Simulation summary

Q: What does r²SCAN give for Al3Cu2Pr3 in Cmcm, no. 63?
A: The G-modulus is 29 GPa and the E-modulus is 75 GPa.

Q: What does r²SCAN give for the (010) surface of CrFe4 in Fmmm?
A: The work function φ is 4.8 eV.

Q: What does the study of doping limits (r²SCAN, against HSE06's band edges) give for LiAlS2 in I-42d?
A: The E_pin(p-type) − E_VBM is 0.83 eV and the n-type doping limit below the CBM is 0.41 eV.

Q: What does r²SCAN give for a (107)-oriented surface of ZnZr2 in I4/mmm, no. 139?
A: The surface formation energy is 1.8 J m⁻².

Q: What does r²SCAN give for a (011)-oriented surface of double perovskite CaSr2TeO6?
A: The VBM depth below vacuum is 3.8 eV.

Task: estimate the r²SCAN result for Ti5GeSi2 in I4/mcm, no. 140.
Answer: V/N 16 Å3/atom

Task: estimate the r²SCAN result for BaPt2Bi2 in P21/m.
Answer: total magnetic moment per atom 0.0 μ_B/atom

Q: What does r²SCAN give for a (011)-oriented surface of dititanium nitride in Cmcm, no. 63?
A: The surface formation energy is 2.1 J m⁻².